Computed values

r²SCAN predicts that Mg7Sr2(11-20) [R-3m] has a WF of 3.31 eV.

r²SCAN gives AcO3V [Pm-3m] a shear modulus of elasticity of 103 GPa and a Young's modulus of 263 GPa.